Calculated properties

With HSE06, we obtain for Cs3MnBr5 (space group I4/mcm) a double refraction at 193 nm calculated from HSE06 hybrid-functional bands of 0.083 and an index of refraction at λ = 193 nm (HSE06) of 2.22.

With HSE06, we obtain for K3SmI6 (space group P2_1/c) a double refraction at 193 nm calculated from HSE06 hybrid-functional bands of 0.110 and an index of refraction at λ = 193 nm (HSE06) of 2.30.

With HSE06, we obtain for zircon-type gadolinium orthovanadate a double refraction at 193 nm calculated from HSE06 hybrid-functional bands of 0.200 and an index of refraction at λ = 193 nm (HSE06) of 2.33.

Calculations on zinc aluminum telluride (space group P-42c) with HSE06 yield a double refraction at 193 nm calculated from HSE06 hybrid-functional bands of 0.029 and an index of refraction at λ = 193 nm (HSE06) of 1.81.

Calculations on Li3LuAt6 (space group C2) with HSE06 yield a double refraction at 193 nm calculated from HSE06 hybrid-functional bands of 0.230 and an index of refraction at λ = 193 nm (HSE06) of 2.50.

Calculations on kesterite CZGeS (space group I-4) with HSE06 yield a double refraction at 193 nm calculated from HSE06 hybrid-functional bands of 0.267 and an index of refraction at λ = 193 nm (HSE06) of 2.51.

Calculations on PbTi3O7 (space group P2_1/m) with HSE06 yield a double refraction at 193 nm calculated from HSE06 hybrid-functional bands of 0.392 and an index of refraction at λ = 193 nm (HSE06) of 2.35.